coherently strained Zn on Ta(100), 3 ML; r2SCAN+rVV10; work function: 3.69 eV; shortest distance from the first layer to substrate Ta: 2.75 Å; Bader charge per atom of the first layer: -0.33 e; magnitude of the top layer's Hirshfeld spin moment per atom: 0.00 μB
RuAl(110) + 12.0 N/nm² (adsorbed on the bare surface), in-plane supercell area: 1.00 nm2; rev-vdW-DF2//r2SCAN+rVV10 (remark: a rebuilt layer, which a real surface needn't reach; r2SCAN+rVV10 missed its lab check on level shifts; r2SCAN+rVV10's magnetism here may be an artefact); work function: 4.93 eV; change in work function from the unmodified surface: 0.00 eV
hexagonal ruthenium (space group P63/mmc, #194), freestanding (10-10) thin film (t = 0.7 nm), ordered fluorine adlayer of 8.7 atoms per nm² on top of a slab of 6 atomic layers, each face cut at a plane of ruthenium 0.78 Å above the next plane; RPBE on rescaled r2SCAN geometries (remark: this method missed its lab check on elements' work functions); work function (mean of the top and bottom faces): 5.88 eV
H/Cu(110) with 2.8 H atoms nm⁻² adsorbed on the originally clean surface, in-plane supercell area: 0.72 nm2; rev-vdW-DF2//r2SCAN+rVV10 (remark: r2SCAN+rVV10 missed its lab check on level shifts); work function: 4.70 eV; change in work function from the unmodified surface: -0.02 eV
H/Rh(111) with 12.1 H atoms nm⁻² adsorbed on the originally clean surface, in-plane supercell area: 0.75 nm2; r2SCAN+rVV10 (remark: its electronic state is in doubt; r2SCAN+rVV10's magnetism here may be an artefact; this method missed its lab check on level shifts); work function: 5.32 eV; change in work function from the unmodified surface: 0.08 eV
coherently strained Ta on Os(0001), 3 ML; r2SCAN+rVV10; work function: 5.48 eV; shortest distance from the first layer to substrate Os: 2.85 Å; Bader charge per atom of the first layer: 0.38 e; magnitude of the top layer's Hirshfeld spin moment per atom: 0.00 μB; top layer's d-band centre relative to the Fermi level: 1.05 eV
adsorbed SiCl on the (110) surface of tungsten, periodic surface cell of 1.14 square nanometres; rev-vdW-DF2 (remark: at best metastable in rev-vdW-DF2; a forced packing, past saturation; lies above a mixture of thinner and denser layers in rev-vdW-DF2); work function (11.4 per nm²): 4.80 eV; mean Bader charge per adsorbate (11.4 per nm²): -0.12 e; work function (13.2 per nm²): 4.58 eV; mean Bader charge per adsorbate (13.2 per nm²): -0.12 e
tetragonal molybdenum disilicide (space group I4/mmm, #139), freestanding (110) thin film (t = 1.81 nm), 8 monolayers; PBEsol on rescaled r2SCAN geometries (remark: this method missed its lab check on elements' work functions); work function: 4.22 eV
hexagonal molybdenum phosphide (space group P-6m2, #187), freestanding (10-10) thin film (t = 1.12 nm), 8-atomic-layer slab, asymmetric termination, ordered F adsorption on the P-terminated top side at a coverage of 9.7 × 10¹⁴ atoms/cm²; PBEsol on rescaled r2SCAN geometries (remark: this method missed its lab check on elements' work functions); work function (mean of the top and bottom faces): 5.12 eV
CHC/γ-TiAl(110) (Al-terminated), periodic surface cell of 1.37 square nanometres; rev-vdW-DF2 (remark: the surface itself rearranges); work function (8.8 per nm²): 3.40 eV; mean Bader charge per adsorbate (8.8 per nm²): -2.11 e
adsorbed SiF on the (211) surface of iridium, periodic surface cell of 1.09 square nanometres; rev-vdW-DF2; work function (11.0 per nm²): 6.32 eV; mean Bader charge per adsorbate (11.0 per nm²): 0.94 e
layer of F adatoms on the (0001) surface of Ti5Si3 with mixed Si-Ti termination, periodic surface cell of 1.44 square nanometres; rev-vdW-DF2 (remark: the surface itself rearranges; at best metastable in rev-vdW-DF2; the program warned about an electronic state; may be far too high, as forms that rebuild the surface were set aside); work function (18.1 per nm²): 6.18 eV; mean Bader charge per adsorbate (18.1 per nm²): -0.78 e